First-principles data

Mg3ZnIn2 (P4/mmm) | DFT (PBEsol) (remark: without LO-TO splitting) | ω_max(Γ): 209 cm-1
cesium mercury fluoride (Cs₂HgF₆) (Fm3̄m, #225) | DFT (PBEsol) (remark: without LO-TO splitting) | ω_max(Γ): 453 cm-1
Pt5Pd3 (P4/mmm) | MACE-MPA-0 (machine-learned potential) (remark: without LO-TO splitting) | ω_max(Γ): 193 cm-1
L12-ordered AgCu₃ | MACE-MPA-0 (machine-learned potential) (remark: without LO-TO splitting) | ω_max(Γ): 207 cm-1